DFT results

gas-phase reaction CH3CH2N(CH3)CH3 → N(CH3)2 + C2H5 by a collision-limit estimate on PBE0-D3(BJ) with Lindemann falloff (remark: not checked against measurements) -> upper-limit log10 k (k in s⁻¹) at 300 °C with 100 Pa of N2 as bath gas -7.7
gas-phase reaction Sc(Me-amd)3 → Sc(CH3NC(CH3)NCH2)(Me-amd)2 + H, Me-amd: N,N'-dimethylacetamidinate by a collision-limit estimate on ωB97M-V//PBE0-D3(BJ) with Lindemann falloff (remark: not checked against measurements) -> upper-limit log10 k (k in s⁻¹) at 300 °C with 100 Pa of N2 as bath gas -15.6